BaPd2SnSb (P21/m) / r2SCAN / field gradient Vzz (Ba) 2.26 ×10²¹ V/m² / field gradient's asymmetry (Ba) 0.08 / quadrupole coupling size (Ba) 12.9 MHz / highest NQR line (Ba) 6.45 MHz / field gradient Vzz (Sn) -13.5 ×10²¹ V/m² / field gradient's asymmetry (Sn) 0.04
BaRhZnIn (R3m) / r2SCAN / field gradient Vzz (Zn) 8.50 ×10²¹ V/m² / field gradient's asymmetry (Zn) 0.00 / quadrupole coupling size (Zn) 25.1 MHz / highest NQR line (Zn) 7.52 MHz / field gradient Vzz (In) 0.53 ×10²¹ V/m² / field gradient's asymmetry (In) 0.00